DFT results

Q: What does r²SCAN+U give for K2SrUCl8 [P2/m]?
A: The magnetization M is 0.17 μB/atom.

Q: What does DFT-r2SCAN give for cubic Rb4YNp3O12 [Im-3m, #229]?
A: The magnetization M is 0.10 μB/atom.

Q: What does r²SCAN+rVV10 give for orthorhombic CoSe [Pmmn, #59]?
A: The magnetization M is 0.00 μB/atom.

Q: What does r²SCAN+U give for orthorhombic Ra4Cu2Sc2O9 [Fmmm, #69]?
A: The magnetization M is 0.00 μB/atom.